Calculations on the etch step (*O)SiF3 + *Si-F → *O-*Si + SiF4(g), where the two that stay were already bonded before the step (SiF4 leaving, with a neighbour's F; once the site has reacted with 1 HF) on amorphous SiO2 surface with 4.1 fluorine atoms per square nanometer (at the Si that starts bonded to F at 1.56, F at 1.57, F at 1.57 and O at 1.61 Å, whose 1.61 Å bond breaks, 1.45 nm² cell) with r2SCAN+rVV10 (remark: one patch of a glass that a learned potential made; one site of one small amorphous model; the saddle covers only part of the step; the saddle may be that of another motion; the surface is metastable, as it has a lower form; so low a frequency is only rough) yield a lower-bound value of the transition structure's imaginary frequency of 57 cm-1. Calculations on the reaction N-SiH2Me* + NH3 → N-SiHMe(NH2)* + H2 (co-reactant's ligand exchange; following N-H* + SiH3Me → N-SiH2Me* + H2; the grafted Si is bonded to one NH of the surface) on β-Si3N4(0001) with respective NH2 and NH surface densities of 6.0 and 6.0 nm⁻² (1.50 nm² cell) with r2SCAN+rVV10 (remark: so low a frequency is only rough) yield a saddle-point imaginary-mode frequency (lower bound) of 108 cm-1.